First-principles data

formula	symmetry	method	shear modulus of elasticity [GPa]	Young's modulus E [GPa]	experimental value
Nb5O9Sr2	#123	r²SCAN	109	277	-
AgAsCu2S4	#31	r²SCAN	27	71	-
Cs2F5KMoO	#107	r²SCAN	19	48	-
FeSi3Th	#107	r²SCAN	79	199	-
As4CrV3Zr4	#6	r²SCAN	91	224	-
Al2Ga3Mn7	#123	r²SCAN	55	127	-
Cs4(CN)I3	R3m	r²SCAN	4	10	-
Mn2Se4Ti	#65	r²SCAN	30	75	-
bismuth oxide (Bi2O3)	#43	r²SCAN	14	37	Bi2O3 (β (tetragonal)): Young's modulus 90 GPa (490 nm film on fused quartz, (021) oriented, nanoindentation)
Fr4HgSb2	#166	r²SCAN+rVV10	4	12	-
AcCoO3	#221	r²SCAN+U	98	249	-
MgSb2O6	P42/mnm	r²SCAN	107	270	-
MnPt	P4/mmm	r²SCAN	95	243	-
C4CaFe2O12	#2	r²SCAN+U	38	96	-
Ti2W2C3	R-3m	r²SCAN	171.4	432	-
Co3Ga	#123	r²SCAN	94	240	-
tetragonal MnO4V2	#141	r²SCAN	55	150	-
Mo4MnFe3Si4	Pm	r²SCAN	103	265	-
bismuth selenide (Bi2Se3)	#176	r²SCAN+rVV10	13	33	Bi2Se3 (R-3m): Young's modulus 70 GPa (film, on c-plane sapphire, approximate, Berkovich nanoindentation)
As5F3	#147	r²SCAN+rVV10	11	27	-
Al2As2Fe2O17Sr7Ti4	#139	r²SCAN	93	227	-
Ba3IrO6	#148	r²SCAN	32	85	-
AlAs7Ga6	#146	r²SCAN	47	117	-
CdCr2SeS3	Imm2	r²SCAN	33	87	-
antiperovskite Ca3BiN	Pm-3m	r²SCAN+rVV10	53.4	124	-
T′-La438	-	r²SCAN+U	60	159	-
BaF6KRu	#82	r²SCAN	7	19	-
FeNi4	I4/m	r²SCAN	94	246	-
Mn2Nb9S6	#189	r²SCAN+rVV10	55	143	-
BaFeNiP2	#119	r²SCAN	46	115	-
AsBiSe2Te	#160	r²SCAN+rVV10	22	55	-
AsBaCo2P	#107	r²SCAN	47	118	-